DFT results

When MoPt2 intermetallic (space group Immm) (+1.6% biaxial strain in (100), no Poisson relaxation) is calculated with MEAM (force field), the elastic strain energy is 12.99 meV atom⁻¹ and the ⟨σ_∥⟩ (tension positive) is 8.231 GPa. When cesium lead bromide (Cs2PbBr4) (space group C2/m) (+2% equibiaxial strain in (010)) is calculated with DFT (r2SCAN), the elastic strain energy is 2.645 meV atom⁻¹ and the ⟨σ_∥⟩ (tension positive) is 0.515 GPa. When zinc mercury sulfide (ZnHgS2) (space group Pmn2_1) (-1.5% equibiaxial strain in (001)) is calculated with DFT (r2SCAN), the elastic strain energy is 2.198 meV atom⁻¹ and the ⟨σ_∥⟩ (tension positive) is -0.689 GPa. We ran EAM (force field) on TiFe2Co2Au intermetallic (space group Imm2) (+2% biaxial strain in (001), no Poisson relaxation) and found that its elastic strain energy is 12.83 meV atom⁻¹ and its ⟨σ_∥⟩ (tension positive) is 7.402 GPa. When zinc blende CdS (+3% biaxial strain in (111), no Poisson relaxation) is calculated with WC, the elastic strain energy is 18.16 meV atom⁻¹ and the ⟨σ_∥⟩ (tension positive) is 3.703 GPa. When Ba2Tl2O5 (space group Ima2) (+2.4% biaxial strain in the (001) plane) is calculated with DFT (PBEsol), the elastic strain energy is 8.401 meV atom⁻¹ and the ⟨σ_∥⟩ (tension positive) is 3.060 GPa. We ran PET-OMat-S (machine-learned potential) on ScCu2GaO4 (space group P-3m1) (+2.25% biaxial strain in the (0001) plane, other dimensions held) and found that its elastic strain energy is 9.909 meV atom⁻¹ and its ⟨σ_∥⟩ (tension positive) is 5.461 GPa. When PbSi2CGe2 (space group P3m1) (+1% equibiaxial strain in (11-20)) is calculated with PET-OMat-S (machine-learned potential), the elastic strain energy is 2.081 meV atom⁻¹ and the ⟨σ_∥⟩ (tension positive) is 1.554 GPa. When Au3Ag2 intermetallic (space group C2/m) (+2.4% equibiaxial strain in (001)) is calculated with EAM (force field), the elastic strain energy is 6.075 meV atom⁻¹ and the ⟨σ_∥⟩ (tension positive) is 2.196 GPa. When B3 BeSe (+1.2% equibiaxial strain in (111)) is calculated with DFT (PBEsol), the elastic strain energy is 2.177 meV atom⁻¹ and the ⟨σ_∥⟩ (tension positive) is 2.191 GPa. When TiNBr (space group R-3m) (-1% axial strain in the [11-20] direction) is calculated with MACE-MPA-0+D3(BJ) (machine-learned potential), the elastic strain energy is 0.512 meV atom⁻¹ and the uniaxial stress σ (positive in tension) is -0.987 GPa. We ran rev-vdW-DF2 on Te2Se (space group R3m) (+1.2% biaxial strain in the (0001) plane) and found that its elastic strain energy is 1.785 meV atom⁻¹ and its ⟨σ_∥⟩ (tension positive) is 0.787 GPa.